Task: estimate the harmonic transition-state theory on rev-vdW-DF2 result for the reaction SiHCl3* → SiCl3* + H* on Ni/Si-terminated NiSi(010) (axes b < a < c) (remark: this method missed its lab check on barriers).
Answer: log₁₀ of the forward rate constant k<sub>f</sub> (s⁻¹) at 200 °C 12.4, log₁₀ of the forward rate constant k<sub>f</sub> (s⁻¹) at 300 °C 12.4, log₁₀ of the forward rate constant k<sub>f</sub> (s⁻¹) at 400 °C 12.4, log10 k<sub>b</sub> (s⁻¹ per site, unit coverages) at 300 °C 7.6 and log10 of the reaction probability per gas-surface collision at 300 °C 0.0

Q: What does LAK on r2SCAN geometries give for an O atom (bonded to 1 In and 2 Ga; 2.64 Å from the defect) at interstitial H (charge -1; as H on metal; nearest metals Ga at 1.7 Å, Ga at 1.9 Å, In at 3.3 Å, Ga at 3.4 Å and Ga at 3.4 Å) in amorphous In-Ga-O with In:Ga = 1:2 (remark: such values missed their lab check; a learned potential made the glass; usually not the lowest form at this charge)?
A: The ¹⁷O quadrupolar coupling constant C_Q is 4.66 MHz.

Q: What does HSE06 give for a regular Si atom (as a self-trapping site) near the interface of HfO2/SiO2 on Si(001) (model 2) (SiO<sub>2</sub> on the top face of Si(001), site bonded to 4 O in the amorphous SiO<sub>2</sub>, 1.9 Å from interface 1) (remark: one site in one model)?
A: The net spin magnetic moment in charge state 0 is 0.00 Bohr magnetons.

Task: estimate the r2SCAN result for Zn substituted at the Ta position in non-crystalline TaB<sub>2</sub> (average over sites) (remark: not checked against measurements; a learned potential made the glass; some hops end in hardly any well; only 2 sites gave a value; sites were chosen for an easy hop of the host's atom).
Answer: jump barrier into an adjacent tantalum vacancy 0.32 eV

Q: What does RPBE//r2SCAN+rVV10 give for the reaction Cl* + H* → HCl(g) (recombinative desorption) at two top atoms that face each other across a trough (Si-Cl and Ge-H) on otherwise hydrogen-covered silicon (110) surface (1.25 nm² surface cell) (remark: r2SCAN+rVV10 missed its lab check on barriers)?
A: The E<sub>a</sub> is 2.39 eV, the backward barrier from the adsorbed products is 0.07 eV and the overall kinetic barrier for reaction and desorption (largest cumulative climb between any state and a later one) is 2.39 eV.

Q: What does HSE06 + transition-state theory with a kT/h prefactor give for nitrogen vacancy near the interface of (0001)-oriented GaN with Al<sub>2</sub>SiO<sub>5</sub> (4.1 Å into the GaN from interface 1, the Ga face, (0001), of GaN against Al2SiO5, total charge +2, reaction: H in the N vacancy → the vacancy + H on a nearby anion) (remark: one path at one site in one model; not checked against measurements)?
A: The log10(k<sub>f</sub>/s⁻¹) with zero-point energy correction at 125 °C is -15.6, the log10(k<sub>f</sub>/s⁻¹) with zero-point energy correction at 400 °C is -3.7, the base-10 logarithm of the reverse rate constant (s⁻¹) including zero-point energy at 125 °C is -3.8 and the base-10 logarithm of the reverse rate constant (s⁻¹) including zero-point energy at 400 °C is 3.2.

Q: What does one-shot HSE06 on r2SCAN+rVV10 orbitals and geometries give for a free-standing (100) film of 6 cation layers cut from antipolar orthorhombic (Pbca) Hf0.5Zr0.5O2 (indexed on a 10.0 × 5.2 × 5.1 Å cell, Hf and Zr in alternate planes, with 2 × (O added as a peroxide) on each face per 27 Å² cell) (remark: not checked against measurements; the bare film is only metastable)?
A: The energy of the peroxide-bearing film minus that of the bare film and the O<sub>2</sub> consumed, per added O is 0.275 eV and the change in ionization potential relative to the bare film (from the bulk VBM, averaged over both surfaces) is 1.73 eV.

Task: estimate the PBEsol result for P on Zn's site in ZnTe [F-43m] (charge +1) (remark: from a small supercell, whose images affect the defect strongly).
Answer: separation between the phosphorus atom and each of its 4 nearest tellurium atoms 2.71 Å and longitudinal force constant Φ<sub>L</sub>(P–Te) for the 4 Te atoms nearest to P 2.5 eV/Å²

Q: What does HSE06 give for an O vacancy defect near the interface of an amorphous SiO<sub>2</sub> film with a β-Ga<sub>2</sub>O<sub>3</sub>(-201) substrate (3.8 Å into the β-Ga<sub>2</sub>O<sub>3</sub> layer from interface 2, site with 3 gallium neighbours) (remark: one site in one model; a metastable level; this method missed its lab check)?
A: The +1/0 CTL referenced to the VBM of amorphous SiO<sub>2</sub> is 2.70 eV and the E<sub>C</sub> − E<sub>t</sub> (+1/0, a-SiO<sub>2</sub>) is 4.77 eV.

Q: What does r2SCAN on HSE06 geometries give for the F-Hf pair (F<sub>O</sub>–Hf<sub>Y</sub>) in cubic yttria [Ia-3] (charge -1, spin 1/2, on the Y site with 6 O at a mean 2.28 Å, about C1 symmetry, nucleus: O with 4 Y at 2.23 to 2.28 Å, 4.06 Å from the atom with the most spin) (remark: in a test radical the isotropic part was over 25% off the all-electron value)?
A: The isotropic hyperfine parameter a for ¹⁷O is -15.9 MHz and the ¹⁷O anisotropic hfi parameter (A∥ − a)/2 is -3.67 MHz.

Task: estimate the r2SCAN+rVV10 result for a C atom (in C7H5CoO2; bonded to H, 2 C and Co; one of 5 alike) of reacted CoCp(CO)2 (turned into C7H7CoNO2 (with NH2 from the slab, on Hf)) on aminated monoclinic HfO<sub>2</sub>(001) (bridging NH<sub>2</sub>: 3.8 nm⁻², bridging OH: 3.8 nm⁻²) (coverage = 0.95/nm2) (remark: the surface is metastable, as it has a lower form; other products may be lower).
Answer: r(C-H) 1.08 Å, smallest bond length d(C–C) 1.41 Å, upper end of the C–C bond-length range 1.43 Å, r(C-Co) 2.10 Å and perpendicular height above the outermost heavy atom of the adsorbate-free substrate 4.2 Å

Task: estimate the r2SCAN result for cleavage along a (100) plane doped with V at Mo sites in Mo (molybdenum) [Im-3m] (1 V per 4 primitive in-plane unit cells (planar density 2.52 × 10¹⁴ cm⁻²), electrically neutral cell, fracture plane between layers initially 1.58 Å apart) (remark: r2SCAN probably overstates the clean faces' magnetism).
Answer: cohesive stress at a rigid separation of 2.2 Å 11.7 GPa

Task: estimate the r2SCAN result for O on P's site next to a vacancy of In in zinc-blende InP [F-43m] (charge -2, C3v symmetry, local vibrational mode: the highest of 2, 2-fold degenerate) (remark: the cell may be too small).
Answer: ν<sub>harm</sub>(¹⁸O) − ν<sub>harm</sub>(¹⁶O) for isotopic substitution of the defect O -21.6 cm⁻¹

Task: estimate the r2SCAN+rVV10 on rev-vdW-DF2 geometries result for an ordered monolayer of the carboxylic acid C12H24O2 (R-COOH → RCOO* + ½ H2, R = undecyl) on bare Ag(111) surface (5.56 × 10¹⁴ molecules/cm², 2 per cell) (remark: this kind of calculation missed its lab check; such changes were mostly too negative).
Answer: work function change upon coating -0.16 eV

Task: estimate the r2SCAN+rVV10 result for a single Mg adatom on bare tetragonal W2N(001), of the β-Mo2N type (unreacted with the surface) (remark: this method missed its lab check; the program warned about an electronic state; the slab's magnetism may be an artefact; the surface is metastable, as it has a lower form).
Answer: E<sub>b</sub> = E<sub>slab</sub> + E<sub>atom</sub> − E<sub>slab</sub>+atom 2.21 eV

Q: What does r2SCAN with semicore states give for the 48 Ga atoms in amorphous indium gallium zinc oxide with an atomic ratio of In:Ga:Zn = 1:4:1 (pristine, quenched model 5) (remark: such values missed their lab check; a learned potential made the glass)?
A: The mean absolute ⁷¹Ga quadrupolar coupling constant C_Q over all sites is 17.2 MHz, the mean gallium-71 quadrupolar coupling magnitude C_Q for the 30 atoms with 4 oxygen nearest neighbours is 17.9 MHz and the mean gallium-71 quadrupolar coupling magnitude C_Q for the 17 atoms with 5 oxygen nearest neighbours is 16.6 MHz.

Q: What does PW6B95-D3(BJ)//ωB97X-D3(BJ) give for the product complex of the gas-phase abstraction Ni(tmeda)Cl2 + NH2 → Ni(CH3N(CH3)CH2CHN(CH3)CH3)Cl2 + NH3 (doublet; tmeda: tetramethylethylenediamine) (remark: not checked against measurements; spin-contaminated)?
A: The 298 K enthalpy referenced to the isolated reactants is -142.0 kJ/mol.

Q: What does binary-encounter-Bethe (BEB) theory on G0W0 levels//ωB97X-D3(BJ) give for gaseous Co(acac)(C2H4) (name: (acetylacetonato)(ethylene)cobalt) (remark: not checked against measurements)?
A: The ionization rate constant K<sub>iz</sub> for Maxwellian electrons at T<sub>e</sub> = 2 eV is 8.5e-16 m³/s, the ionization rate constant K<sub>iz</sub> for Maxwellian electrons at T<sub>e</sub> = 3 eV is 5.7e-15 m³/s, the ionization rate constant K<sub>iz</sub> for Maxwellian electrons at T<sub>e</sub> = 5 eV is 3.4e-14 m³/s and the ionization rate constant K<sub>iz</sub> for Maxwellian electrons at T<sub>e</sub> = 10 eV is 1.7e-13 m³/s.

Task: estimate the r2SCAN result for an extra carbon atom in an interstitial position near the Al<sub>2</sub>O<sub>3</sub>/SiC(0001) boundary (4H polytype) (2.8 Å into the amorphous Al2O3 from interface 1, the Si face, (0001), of 4H-SiC against Al2O3, bonded to 1 Al + 2 O at charge +2, bonded to 2 Al + 1 H + 1 O at charge -2, Fermi level at the VBM of 4H-SiC, against graphite) (remark: one site in one model; not checked against measurements).
Answer: defect formation energy E<sub>f</sub> for q = +1 3.56 eV

Task: estimate the HSE06 result for Mg incorporated on the Si sublattice complexed with vanadium incorporated on the Si sublattice in 4H-silicon carbide [P6<sub>3</sub>mc] (4H polytype, charge 0, spin 1/2, on the hexagonal site of Si and the quasi-cubic site of Si, about C1 symmetry, nucleus: Si with 4 C at 1.85 to 1.89 Å, 1.85 Å from the atom with the most spin, the lower in isotropic coupling's size of 2 such) (remark: the isotropic part lacks core polarization).
Answer: ²⁹Si a<sub>iso</sub> 24.8 MHz and ²⁹Si dipolar hyperfine coupling T (A∥ = a<sub>iso</sub> + 2T) 0.40 MHz

Task: estimate the r2SCAN result for an O atom (bonded to 2 In and 1 Ga; 3.04 Å from the defect) at an O vacancy holding one H (charge -1; as H on metal; the missing O was bonded to 1 In and 3 Ga; nearest metals In at 1.5 Å, Ga at 1.7 Å, Ga at 2.1 Å, Ga at 2.7 Å and Ga at 3.0 Å) in amorphous In-Ga-O with In:Ga = 1:1 (remark: not checked against measurements; a learned potential made the glass; metals trap two of the electrons, and in HSE06 such forms are almost never as stable as charge +1; includes a lasting rearrangement of the glass; without the cell's charged background, about 0.2 eV higher per unit of positive charge; with the core hole its sign may differ).
Answer: initial-state O 1s core-level binding energy shift relative to the O average in the defect-free film 0.22 eV and O 1s binding energy shift without final-state effects, relative to the same atom in the absence of the defect 0.08 eV

Q: What does r2SCAN give for Fe diffusion via vacancies in TaB<sub>2</sub> (tantalum diboride) [P6/mmm] (substitutional on the Ta site, paired with V_Ta) (remark: this method missed its lab check; the ideal crystal is unstable in this method; an upper bound)?
A: The activation energy for diffusion with a frozen-in vacancy concentration is 4.94 eV.

Task: estimate the r2SCAN+rVV10 result for CoCp2 adsorbed on bare Ta(110) (intact molecule, surface coverage 0.81 nm^-2) (remark: partly dissociated, with a bond stretched by over 18%; at best metastable, as a reacted form is lower in r2SCAN+rVV10).
Answer: deformation energy of the substrate 0.54 eV, distortion energy of the adsorbate, E<sub>dist</sub>,ads 9.97 eV, interaction energy of the deformed adsorbate and surface -16.20 eV and nonlocal dispersion contribution to the adsorption energy -1.12 eV

Task: estimate the ωB97X-D3(BJ) result for the gas-phase ligand exchange Ir(hfac)(CO)2 + BH3 → IrH(CO)2 + BH2OC(CF3)(CHC(CF3)(O)) (hfac: hexafluoroacetylacetonate).
Answer: ΔS<sub>r</sub>(T = 298 K, P = 1 bar) 46.7 J/(mol K) and change in zero-point energy on reaction 9.4 kJ/mol